DFT results

Q: What does r2SCAN+rVV10 give for Fm-3m Cu(100) on C2/m Al2O3(100) (remark: this method failed a lab check: work of separation)?
A: The interface separation energy is 0.62 J/m2.

Q: What does r²SCAN give for β-Ga<sub>2</sub>O<sub>3</sub>(-201) contacted by Mo?
A: The specific interface energy γ<sub>i</sub> is 0.55 J/m2.

Task: estimate the r2SCAN+rVV10 result for cubic VFeSb(110) grown on half-Heusler LiAlGe(110).
Answer: interface separation energy 2.74 J/m2, shortest interfacial contact distance 2.38 Å and dipole-induced potential shift at the interface 0.43 eV

Q: What does r2SCAN+rVV10 give for hexagonal CdS(10-10) grown on monoclinic TaON(11-1)?
A: The interface separation energy is 0.82 J/m2, the shortest interfacial contact distance is 2.32 Å and the dipole-induced potential shift at the interface is 0.25 eV.

Q: What does r2SCAN+rVV10 with HSE06 band edges give for cubic ZrO<sub>2</sub>(111) covered by hexagonal Cd(0001) (remark: this method failed a lab check: a barrier's change between two metals on one substrate)?
A: The Φ<sub>Bn</sub> is 0.77 eV and the Φ<sub>Bp</sub> is 4.23 eV.

Task: estimate the r2SCAN+rVV10 result for P4/nmm BiOF(001) on F-43m CuBr(100).
Answer: interface separation energy 0.30 J/m2, shortest interfacial contact distance 2.29 Å and dipole-induced potential shift at the interface -0.26 eV

Task: estimate the r²SCAN result for Si(111) contacted by Ta<sub>2</sub>Co.
Answer: specific interface energy γ<sub>i</sub> 0.18 J/m2

Q: What does r²SCAN give for NiSi2 on O-terminated diamond(001)?
A: The specific interface energy γ<sub>i</sub> is -1.83 J/m2.

Q: What does HSE06 give for S in place of Si at the interface of CoSi2(111) on Si(111), type A (1.95×10¹⁴ per cm²) (remark: a nearly equal site gives another shift; the contact is strongly strained; a lone dopant may differ; an idealized interface; the same calculation in r2SCAN failed its lab check)?
A: The energy with respect to the main interfacial site when replacing Si in the silicon interior is 0.26 eV, the dopant energy on the Si lattice site in the third Si atomic layer from the interface, relative to the primary interface site is 0.30 eV, the E(Si site, 1st atomic layer of Si) − E(main interface site) is 0.23 eV, the relative energy when substituting for Si in the first CoSi<sub>2</sub> atomic layer (main interface site = 0) is 0.00 eV, the relative energy (Co site in the 2nd atomic layer of CoSi<sub>2</sub> vs. main interface site) is -0.30 eV and the dopant energy on the Si sublattice deep inside CoSi<sub>2</sub>, relative to the primary interface site is 0.08 eV.

Q: What does r2SCAN+rVV10 give for tetragonal MgF<sub>2</sub>(100) grown on single-layer MoS<sub>2</sub> (remark: an idealized interface; this method failed its lab check)?
A: The clamped-ion inverse interface capacitance is 16.2 m²/F and the EOT adder in the frozen-ion approximation is 5.6 Å.

Task: estimate the r2SCAN+rVV10 with HSE06 band edges result for the hexagonal MoTe<sub>2</sub>(0001)/orthorhombic PtF<sub>4</sub>(010) heterojunction.
Answer: valence band discontinuity ΔE<sub>v</sub> (positive if higher in the film) 1.99 eV and conduction band discontinuity ΔE<sub>c</sub> (positive if higher in the film) -0.10 eV

Q: What does r²SCAN give for a-Hf<sub>0.8</sub>Er<sub>0.2</sub>O<sub>1.9</sub>/InP (remark: a learned potential made the glass; this method failed its lab check)?
A: The density of the insulating layer is 8.963 g/cc and the optical permittivity of the dielectric is 4.051.

Task: estimate the r2SCAN with HSE06 band edges result for PtZr on top of a-HfO<sub>2</sub> (remark: a learned potential made the glass; doubtful).
Answer: Φ<sub>Bp</sub> 4.215 eV

Task: estimate the r2SCAN+rVV10 result for P6/mmm SrPd5(10-10) on F-43m SiC(110).
Answer: shortest interfacial contact distance 2.13 Å and dipole-induced potential shift at the interface 0.09 eV

Q: What does r2SCAN+rVV10 give for Pnnm Bi2O2S(021) on P-3m1 La2O3(01-11)?
A: The interface separation energy is 0.82 J/m2, the shortest interfacial contact distance is 2.27 Å and the dipole-induced potential shift at the interface is 0.86 eV.

Q: What does r2SCAN+rVV10 give for two-layer VSe<sub>2</sub>Br<sub>2</sub>?
A: The interfacial normal stiffness is 43.0 GPa/nm, the shear stiffness K<sub>s</sub> is 10.6 GPa/nm and the interlayer gap d<sub>gap</sub> (nucleus to nucleus) is 2.465 Å.